NbWReS6, 2D slab, strained +2.4% along both in-plane axes by r2SCAN meta-GGA → electron affinity χ 4.88 eV
ordered Hf0.8Zr0.2Se2, 2D slab, strained +4.8% along both in-plane axes by DFT (PBEsol) → electron affinity χ 4.98 eV
germanium phosphide, 2D slab by HSE06 hybrid DFT → electron affinity χ 3.62 eV
germanium monosulfide, 2D slab, uniaxially strained by -0.75% along a shortest lattice vector by PBE+D3 → electron affinity χ 3.35 eV
Sc2PCl2I, 2D slab, strained +3% along both in-plane axes by DFT (PBE) → electron affinity χ 3.61 eV
GeSb2Se2Te2, 2D slab, +2% in-plane uniaxial strain perpendicular to the shortest lattice vector, other dimensions fixed by HSE06@PBE (remark: doubtful) → electron affinity χ 4.02 eV
GeBi2Te4, 2D slab, strained +1% along both in-plane axes by DFT (PBE) (remark: doubtful) → electron affinity χ 4.45 eV
SnGeTe2, sheet, +1% biaxial strain in its plane by DFT-LDA (remark: doubtful) → electron affinity χ 3.46 eV
ZrSSe, 2D slab by DFT-LDA → electron affinity χ 5.43 eV
bismuth sulfide, 2D slab, strained +1% along both in-plane axes by DFT (PBEsol) → electron affinity χ 5.49 eV
yttrium chloride, 2D slab by rSCAN → electron affinity χ 3.16 eV
CrOCl, sheet by DFT (PBEsol) → electron affinity χ 4.70 eV
GaTe, sheet by PBE+D3(BJ) → electron affinity χ 3.82 eV
Ge2SSe, sheet, +4% biaxial strain in its plane by WC → electron affinity χ 3.69 eV
BiSbTe3, 2D slab, strained -0.75% along both in-plane axes by HSE06@PBE → electron affinity χ 3.95 eV
scandium aluminate, 2D slab by PBEsol+SOC (remark: doubtful) → electron affinity χ 5.74 eV
molybdenum trisulfide, 2D slab by DFT-LDA → electron affinity χ 5.56 eV
tungsten diselenide, 2D slab, strained +1% along both in-plane axes by DFT (PBE) → electron affinity χ 3.69 eV
gallium selenide, 2D slab by DFT (PBEsol) → electron affinity χ 3.74 eV
SnPt2Se6, 2D slab, strained +1% along both in-plane axes by DFT (PBE) → electron affinity χ 4.51 eV
molybdenum disulfide, 2D slab, ε = +3% along the shortest lattice translation, zero transverse strain by DFT (PBEsol) (remark: doubtful: the k-points may have missed a band edge, or a crossing of bands) → electron affinity χ 4.42 eV
PbSiAs2, 2D slab by DFT (PBEsol) (remark: doubtful) → electron affinity χ 3.70 eV
TiSnS4, sheet by DFT (PBE) → electron affinity χ 6.32 eV
ZrSn2S6, 2D slab by vdW-DF-cx → electron affinity χ 5.84 eV